Calculated properties

According to HSE06, tetragonal Cd2RbCsP2 [P4mm, No. 99] (+1.6% biaxial strain in the (001) plane) has a lattice constant a of 4.613 Å, a lattice constant c of 8.376 Å, a density of 4.705 g/cm³, a mean distance to the nearest neighbour of 3.015 Å, a shortest distance from P to its first shell of neighbours of 2.743 Å and a longest distance from P to its first shell of neighbours of 2.756 Å.